formula, space group, system, functional, remark, result
LaLuCu2O2Se2, P4mm, "F substituting for O, 1 in 8", HSE06, -, calculated widest gap near the Fermi level 2.026 eV; calculated gap between filled and empty levels 0.000 eV
ordered Hg0.2Zn0.8S, I-4, "neutral S vacancy defect (next to 1 Hg and 3 Zn), 30-atom cell, μ_i = μ_i(pure element)", GGA-PBEsol, -, formation energy 2.3 eV
Al3 Ru1 Sn2 Y3, P-62m, -, HSE06, -, calculated band gap 0.0 eV
Ta2WCN2, P1, -, HISS, -, density of states within about 0.4 eV of the Fermi level 0.092 states/eV per atom
Al4 Rh1 Ru3, P4/mmm, -, GGA-PBEsol, doubtful, density of states within about 0.4 eV of the Fermi level 0.578 states/eV per atom
Ni3 Pt1 Si4, P21/m, "(010)-oriented surface, t_film = 8.5 Å", SevenNet-0 (machine-learned potential), -, surface energy 1.3 J/m²
Lu1 Sn2, Cmcm, "(001)-oriented surface, t_film = 4.3 Å", PET-MAD-S 1.6 (machine-learned potential), -, surface energy 0.8 J/m²
C1 Li2 N2, I4/mmm, "(100)-oriented surface, t_film = 3.7 Å", PBE0@PBE, -, ionization potential 6.1 eV
Ga1 In5 P6, C2, "neutral In-on-P antisite defect (site 1 of 3), supercell of 36 atoms", r²SCAN, -, mean outward shift of the defect site's first shell of neighbours 0.164 Å; largest shift of a host atom 0.258 Å
Al4 Ge1 O10 Ti1, Amm2, "neutral O vacancy defect (next to 3 Al and 1 Ti), supercell of 48 atoms", DD-r²SCANH, -, calculated widest gap near the Fermi level 3.487 eV; calculated gap between filled and empty levels 2.969 eV
SnTe2, P-3m1, "neutral Sn-on-Te antisite, 27-atom cell", rev-vdW-DF2, -, density of states within about 0.4 eV of the Fermi level 0.615 states/eV per atom
Mg1 Se1, P42/mnm, "P dopant on a Se site, sublattice concentration 1/16", optB88-vdW, -, net spin moment of the cell 0.998 μB; largest spin moment on one atom 0.299 μB